Calculated properties

| Formula | Case | Method | Remark | Result |
|---|---|---|---|---|
| Cl-doped cubic SrTiO3 (Pm-3m) with 2.08% of the O sites substituted (1.0×10²¹ cm⁻³) | periodic charge-neutral doping, pristine r2SCAN lattice constants, SOC not included | DFT-r2SCAN | not checked against measurements; forms that distort the whole host were lower | Fermi level relative to the conduction band minimum of the undoped host at the same electron concentration with a jellium background 0.153 eV |
| OH/H-terminated AlN(10-10) (one OH on each surface Al, one H on each surface N) | band of the antisymmetric N-C stretch of CH3 bonded to N (3 modes per cell) at the reacting site after the step O-H* + Hf(NMe2)4 → O-Hf(NMe2)3* + HNMe2, lateral cell size 0.9 nm² | DFT-PBEsol | not checked against measurements; the product may have lower forms | integrated IR absorption intensity per cell, polarised along the surface normal 15 km/mol |